Computed values

A sheet of monoclinic HfSSe in C2/m (2 monolayers) was studied in rVV10, where its computed Eg equals 0.67 eV. Within optPBE-vdW, a (001) film of MoPt₆Ni₅ (~11 Å thick ({110} of the parent tetragonal lattice)) is found to have a computed Eg of 0.00 eV.